Calculated properties

Calculations on a (101) slab of zirconium(IV) oxide (ZrO₂) (about 15 Å thick, with Se for the outermost O) with DFT-PBE yield a valence band maximum below the vacuum level of 5.96 eV.
Calculations on trigonal HfTi₂N₃ in P3̄m1 with DFT (LDA) yield an average DOS within approximately ±0.4 eV of the Fermi level of 0.375 states/eV per atom.
Calculations on the (001) face of cubic molybdenum (Mo) in Im3̄m (9.4 Å film) with PET-MAD-S 1.6 (machine-learned potential) yield a surface energy per unit area of 3.36 J/m^2. In the lab, Mo (Im-3m) shows a mean surface energy of 1.96 J/m² (at melting point).
With PBE+D3(BJ), we obtain for a neutral O vacancy (next to 5 Na and 1 Pb) in Na2PbO2 in P212121 (40-atom cell) a computed max. energy gap near EF of 1.107 eV and a computed energy separation between the highest filled and lowest empty states of 0.896 eV.